Computed values

hexagonal TiBaSe3, uniaxial strain ε = +1% along [0001] by rMS-RPBEl -> strain-induced change in total energy 0.486 meV/atom, uniaxial normal stress (compression negative) 0.766 GPa
PdNiK4S4 [C2/m, #12], (001) biaxial strain, ε = -2.4% by MACE-MPA-0+D3(BJ) (machine-learned potential) -> strain-induced change in total energy 4.748 meV/atom, mean in-plane stress (negative in compression) -1.425 GPa
TiSe5 [Cmcm, #63], (010) biaxial strain, ε = -1.2% by PET-MAD-S 1.6+D3(BJ) (machine-learned potential) -> strain-induced change in total energy 2.798 meV/atom, mean in-plane stress (negative in compression) -1.545 GPa
tetragonal WSrO4, (110) biaxial strain, ε = -3.6% by r²SCAN -> strain-induced change in total energy 16.55 meV/atom, mean in-plane stress (negative in compression) -4.437 GPa
LiNO3 [R-3c, #167], uniaxial strain ε = +0.5% along [1-100] by SevenNet-0+D3(BJ) (machine-learned potential) -> strain-induced change in total energy 0.068 meV/atom, uniaxial normal stress (compression negative) 0.450 GPa
ZnHg2Cd2Se5 [I-4m2, #119], uniaxially strained by +2% along [001], zero transverse strain by PBEsol -> strain-induced change in total energy 1.980 meV/atom, uniaxial normal stress (compression negative) 1.315 GPa
scheelite-type TcKO4, (001) biaxial strain, ε = +0.8% by PET-OMat-S (machine-learned potential) -> strain-induced change in total energy 0.214 meV/atom, mean in-plane stress (negative in compression) 0.235 GPa
AlFe3 [I4/mmm, #139], (001) biaxial strain, ε = -3% by EAM (force field) -> strain-induced change in total energy 15.21 meV/atom, mean in-plane stress (negative in compression) -6.344 GPa
Cu6CoPt [P4/mmm, #123], (001) biaxial strain, ε = +1.6% by PET-OMat-S (machine-learned potential) -> strain-induced change in total energy 1.964 meV/atom, mean in-plane stress (negative in compression) 1.470 GPa
fluorite-type In2Au, (110) biaxial strain, ε = -1.5% by HISS+SOC (remark: doubtful) -> strain-induced change in total energy 3.100 meV/atom
B2 InPd, (111) biaxial strain, ε = +1.5% by r²SCAN (remark: doubtful) -> strain-induced change in total energy 4.187 meV/atom
87R-SiC [R3m, #160], (11-20) biaxial strain, ε = +1.2% by PBEsol -> strain-induced change in total energy 5.015 meV/atom, mean in-plane stress (negative in compression) 6.377 GPa
L12 Fe3Ge, uniaxial strain ε = -2% along [001] by MACE-MPA-0 (machine-learned potential) -> strain-induced change in total energy 1.137 meV/atom, uniaxial normal stress (compression negative) -1.340 GPa
Ta2PdS6 [C2/m], +1% biaxial strain in the (100) plane by r2SCAN+D3(BJ) -> strain-induced change in total energy 1.530 meV/atom, mean in-plane stress (negative in compression) 1.355 GPa
AlFe3N4 [R3m, #160], (0001) biaxial strain, ε = -1.2% by MACE-MPA-0 (machine-learned potential) -> strain-induced change in total energy 2.707 meV/atom, mean in-plane stress (negative in compression) -3.634 GPa
Bi2Sn3Se3Te3 [C2/m, #12], +3% (010) biaxial strain, out-of-plane dimension fixed by MACE-MPA-0 (machine-learned potential) -> strain-induced change in total energy 14.78 meV/atom, mean in-plane stress (negative in compression) 2.299 GPa
monoclinic TaBiBa2O6, uniaxially strained by +2% along [100], zero transverse strain by rev-vdW-DF2 -> strain-induced change in total energy 4.358 meV/atom, uniaxial normal stress (compression negative) 4.047 GPa
Al3ScGa2N4P2 [Cm, #8], (001) biaxial strain, ε = +2% by r²SCAN -> strain-induced change in total energy 7.736 meV/atom, mean in-plane stress (negative in compression) 4.264 GPa
ZnCdMg2Te4 [Cm, #8], uniaxial strain ε = -1% along [001] by MACE-MPA-0 (machine-learned potential) -> strain-induced change in total energy 0.398 meV/atom, uniaxial normal stress (compression negative) -0.377 GPa
In2Al2PAs3 [Cmm2], +1.5% biaxial strain in the (001) plane by PBEsol+D3(BJ) -> strain-induced change in total energy 2.918 meV/atom, mean in-plane stress (negative in compression) 1.344 GPa
Cu4MgCaSr2Sb4 [C2/m, #12], (001) biaxial strain, ε = +0.5% by PET-OMAD-S (machine-learned potential) -> strain-induced change in total energy 0.411 meV/atom, mean in-plane stress (negative in compression) 0.550 GPa
tetragonal SiS2 [I-42d, #122], sheared by +2.4% between the [110] and [001] axes by PBEsol -> strain-induced change in total energy 1.255 meV/atom, stress in shear 0.773 GPa
alpha-NbO2, +1% (001) biaxial strain, out-of-plane dimension fixed by rev-vdW-DF2 -> strain-induced change in total energy 3.626 meV/atom, mean in-plane stress (negative in compression) 4.721 GPa
AlIn2P2As [P3m1, #156], (0001) biaxial strain, ε = -0.8% by PET-OMAD-S (machine-learned potential) -> strain-induced change in total energy 1.338 meV/atom, mean in-plane stress (negative in compression) -1.103 GPa